Formula	Symmetry	System	Method	Remark	net spin moment [μ_B/atom]
CoCu3Al	I4mm	(110) surface, 5.6 Å film	DFT-PBEsol	-	0.3
K$_2$NiCl$_4$ (0 0 1)	I4/mmm, tetragonal	film 15.0 angstroms in thickness	DFT-PBEsol	-	0.0
Mn$_4$Co$_3$Ni (1 1 0)	P4/mmm, tetragonal	film 4.0 angstroms in thickness	hybrid DFT (HSE06)	-	3.1
V2Pd5	C2/c	(001) surface, 3.5 Å film	DFT (r2SCAN)	-	0.7
HoNiGe$_2$	Cmcm, orthorhombic	-	TASK	-	0.9
LaCo$_2$P$_2$ (1 0 0)	P4/nmm, tetragonal	film 8.0 angstroms in thickness	DFT (r2SCAN)	doubtful	0.0
corundum-type V2O3	R-3c	-	vdW-DF-cx	-	0.5
hexagonal Gd2O2S	P-3m1	(11-20) surface, 3.8 Å film	HSE03	-	2.8
KMoPO5Cl	P4/nmm	(100) surface, 6.4 Å film	r2SCAN+SOC	-	0.1
CoCuAl (1 0 0)	P2$_1$/m, monoclinic	film 11.5 angstroms in thickness	r2SCAN+rVV10	-	0.6
CoAg$_3$Al$_3$ (11$\bar{2}$0)	R3m, rhombohedral	film 5.7 angstroms in thickness	DFT-PBEsol	-	0.2
Pt$_6$Ni$_2$Al	-	thin film exposing the (001) face, film thickness ~8 Å, plane indexed on the ordered lattice	DFT (r2SCAN)	-	0.3
Fe3As	P63/mmc	(0001) surface, 10.5 Å film	DFT-PBEsol	-	1.6
ScCrO$_4$	I4$_1$/amd, tetragonal	-	DFT (LDA)	-	0.2
Ti$_5$Co$_3$Al$_2$ (1 1 0)	P4/mmm, tetragonal	film 4.0 angstroms in thickness	DFT-PBEsol	-	0.1
Ti$_2$NiAl$_3$ (10$\bar{1}$0)	P6$_3$/mmc, hexagonal	film 4.4 angstroms in thickness	DFT-PBEsol	-	0.3
Co₂HoSi₂	I4/mmm	(1 0 0) surface, 3.8 Å film	DFT (r2SCAN)	-	1.3
Pt5Ni	P-62m	(10-10) surface, 12.2 Å film	DFT (r2SCAN)	-	0.5
RuCo$_4$Al$_5$	-	thin film exposing the (101) face, thickness ≈ 11 Å, indexed as {510} in the underlying cubic cell	BEEF-vdW	-	0.2
Zr3CoAl3Sn2	P-62m	-	r2SCAN+rVV10	-	0.2
Pd$_7$Ni$_5$	-	thin film exposing the (100) face, roughly 11 Å in thickness, outermost Ni sites occupied by Au	DFT-PBEsol	-	0.4
Ti2TaNbO8	Immm	(001) surface, 10.1 Å film	hybrid DFT (HSE06)	-	0.1
FeB$_2$ (10$\bar{1}$0)	P6$_3$/mmc, hexagonal	film 4.8 angstroms in thickness	optPBE-vdW	-	0.2
LiPrGe	P$\bar{6}$2m, hexagonal	-	r2SCAN+SOC	-	0.7